Simulation summary

Q: What does r2SCAN+rVV10 give for a neutral vacancy on the Sc sublattice (VSc) (next to 10 Cu and 8 Ni) in Sc2Ni5Cu5 (Pmmm, orthorhombic) (24-atom simulation cell, with respect to the elemental phases)?
A: The formation energy E_f is 3.8 eV.

Task: estimate the r2SCAN+SOC result for neutral interstitial N (N(i)) in Zr4TiN5 (I4/m, tetragonal) (30-atom simulation cell, with respect to the elemental phases) (remark: doubtful: it includes the strain energy of another functional's geometry).
Answer: formation energy E_f 2.5 eV

Q: What does MACE-MPA-0 (machine-learned potential) give for a neutral Cu interstitial in In4AlPSb4 (Cm) (30-atom cell, from the pure elements)?
A: The formation energy E_f is 1.1 eV.

Q: What does MACE-MPA-0 (machine-learned potential) give for a neutral vacancy on the Ru sublattice (VRu) in Y5RuIn4 (P4/mmm, tetragonal) (40-atom simulation cell, with respect to the elemental phases)?
A: The formation energy E_f is 0.9 eV.

Q: What does r2SCAN+rVV10 give for neutral Pt on the Sn site (PtSn) in MgPt6Sn (P4/mmm, tetragonal) (32-atom simulation cell, with respect to the elemental phases)?
A: The formation energy E_f is 2.2 eV.

Q: What does PBEsol give for a neutral vacancy on the N sublattice (VN) in Sr3ZnN (Pm-3m, cubic) (35-atom simulation cell, with respect to the elemental phases)?
A: The formation energy E_f is 1.2 eV.

Task: estimate the r²SCAN result for a neutral vacancy on the Ru sublattice (VRu) in TaRuGe (P-6m2, hexagonal) (36-atom simulation cell, with respect to the elemental phases).
Answer: formation energy E_f 2.4 eV

Q: What does PET-OMat-S+D3(BJ) (machine-learned potential) give for a neutral vacancy on the As sublattice (VAs) (site 1 of 6) in Al7As6Sb (R3m, rhombohedral) (42-atom simulation cell, with respect to the elemental phases)?
A: The formation energy E_f is 3.7 eV.

Task: estimate the HSE06 result for a neutral Mg-on-Cd antisite (site 2 of 2) in Mg5Cd3S8 (P-4) (32-atom cell, from the pure elements).
Answer: formation energy E_f -1.6 eV

Task: estimate the PET-OMAD-S (machine-learned potential) result for neutral interstitial Ca (Ca(i)) in Ca3Mg4La (P4/mmm, tetragonal) (32-atom simulation cell, with respect to the elemental phases) (remark: doubtful).
Answer: formation energy E_f 2.1 eV

Task: estimate the HSE06 result for a neutral vacancy on the Zn sublattice (VZn) (next to 2 Sc, 4 Y and 8 Zn) in YScZn6 (P4/mmm, tetragonal) (32-atom simulation cell, with respect to the elemental phases) (remark: doubtful: it includes the strain energy of another functional's geometry).
Answer: formation energy E_f 1.9 eV

Task: estimate the r²SCAN result for the neutral Cu interstitial (Cu(i)) in Cs2CaCd2S4 (C2/m, monoclinic) (36-atom simulation cell, with respect to the elemental phases).
Answer: formation energy E_f 2.2 eV

Q: What does PBEsol give for a neutral Au-on-In antisite (site 2 of 3) in Pd4AuIn3 (P4/mmm) (32-atom cell, from the pure elements) (remark: doubtful)?
A: The formation energy E_f is 0.7 eV.

Q: What does r²SCAN give for a neutral At vacancy (site 3 of 3) in Li3LaAt6 (C2) (30-atom cell, from the pure elements)?
A: The formation energy E_f is 3.5 eV.

Task: estimate the AM05 result for the neutral Cu interstitial (Cu(i)) in Mg2TiSiN4 (Pmn21, orthorhombic) (32-atom simulation cell, with respect to the elemental phases) (remark: doubtful: it includes the strain energy of another functional's geometry).
Answer: formation energy E_f 4.3 eV

Q: What does PET-MAD-S 1.6 (machine-learned potential) give for a neutral vacancy on the Zr sublattice (VZr) in ZrRh2Cu (Fm-3m, cubic) (32-atom simulation cell, with respect to the elemental phases)?
A: The formation energy E_f is 4.4 eV.

Q: What does r2SCAN+rVV10 give for a neutral F vacancy (site 2 of 3) in Rb2KYF6 (P21/c) (40-atom cell, from the pure elements) (remark: doubtful: it includes the strain energy of another functional's geometry)?
A: The formation energy E_f is 6.7 eV.

Q: What does LDA give for a neutral vacancy on the Ga sublattice (VGa) in GaAl5N6 (Amm2, orthorhombic) (48-atom simulation cell, with respect to the elemental phases) (remark: doubtful: it includes the strain energy of another functional's geometry)?
A: The formation energy E_f is 6.0 eV.

Task: estimate the r2SCAN-L result for a neutral vacancy on the Se sublattice (VSe) (site 2 of 2) in Y8Pt3PSe4 (R-3m, rhombohedral) (32-atom simulation cell, with respect to the elemental phases) (remark: doubtful: it includes the strain energy of another functional's geometry).
Answer: formation energy E_f 4.5 eV

Task: estimate the PBEsol result for a neutral vacancy on the Ga sublattice (VGa) (site 4 of 4) in Ga4AlP3As2 (Cm, monoclinic) (30-atom simulation cell, with respect to the elemental phases).
Answer: formation energy E_f 4.1 eV

Task: estimate the LDA result for a neutral vacancy on the Al sublattice (VAl) (4-fold site) in LaIr2CoAl4 (R-3m, rhombohedral) (32-atom simulation cell, with respect to the elemental phases) (remark: doubtful: it includes the strain energy of another functional's geometry).
Answer: formation energy E_f 3.0 eV

Q: What does PET-OMAD-S (machine-learned potential) give for a neutral vacancy on the Sb sublattice (VSb) in Pd2AuSnSb (P3m1, trigonal) (30-atom simulation cell, with respect to the elemental phases)?
A: The formation energy E_f is 1.6 eV.

Task: estimate the HSE06 result for a neutral vacancy on the Te sublattice (VTe) (site 3 of 4) in Cd4Hg3Se3Te4 (Cm, monoclinic) (42-atom simulation cell, with respect to the elemental phases) (remark: doubtful: it includes the strain energy of another functional's geometry).
Answer: formation energy E_f 1.6 eV

Task: estimate the SevenNet-l3i5 (machine-learned potential) result for a neutral vacancy on the Ti sublattice (VTi) in ZrTi3N (Pm-3m, cubic) (40-atom simulation cell, with respect to the elemental phases).
Answer: formation energy E_f 2.2 eV